Compound; Symmetry; Functional; Remark; Formation enthalpy [eV atom⁻¹]
molybdenum triboride; No. 166; optB88-vdW; -; -0.3
HfN₄TaTi₂; No. 139; DFT-HSE06; doubtful: it includes the strain energy of another functional's geometry; -1.6
baddeleyite-type NNbO; -; MACE-MPA-0 (machine-learned potential); -; -1.8
N₄Sc₂Ti₃; No. 164; r²SCAN+rVV10; -; -1.9